Calculations on interstitial Ag in 4H-SiC (P63mc) (4H polytype, charge 0, spin 1/2, about Cs symmetry, nucleus: C with 3 Si at 1.77 to 1.85 Å and 1 Ag at 2.00 Å, 3.34 Å from the atom with the most spin) with r2SCAN on HSE06 geometries (remark: this charge is never the stable one; in a test radical the isotropic part was over 25% off the all-electron value) yield an A$_{iso}$(¹³C) of 9.31 MHz and an axial component b of the carbon-13 hyperfine tensor (A∥ = a + 2b) of 6.22 MHz.

With DD-PBE0 on HSE06 geometries, we obtain for Ni on C's site in C (Fd-3m) (charge -1, spin 3/2, about Td symmetry, nucleus: C with 4 C at 1.54 to 1.55 Å, 2.95 Å from the atom with the most spin, mean of 12 alike) an A$_{iso}$(¹³C) of 2.25 MHz, an axial component b of the carbon-13 hyperfine tensor (A∥ = a + 2b) of 0.44 MHz and a Voronoi spin population of the atom of 0.010 electrons.